First-principles data

Within HSE06@PBE, the (010) surface of silica (space group Cc) (slab thickness = 13.2 Å) is found to have an electron affinity of 4.41 eV. Measurements on SiO2 (amorphous) find an electron affinity of 0.9 eV (298 K).
Within DFT (LDA), the (001) surface of bridgmanite (magnesium metasilicate) (slab thickness = 7.1 Å) is found to have an electron affinity of 3.51 eV.
Within optB88-vdW, a 2D slab of tin monoxide (space group Pnma) (number of layers: 4) is found to have an electron affinity of 3.26 eV. In experiments on SnO (P4/nmm), the electron affinity is 3.8 eV (printed film about 4 nm thick, UPS).
Within DFT-PBEsol, the (010) surface of LiNaSe4Y2 (space group C2/m) (slab thickness = 4.1 Å) is found to have an electron affinity of 2.80 eV.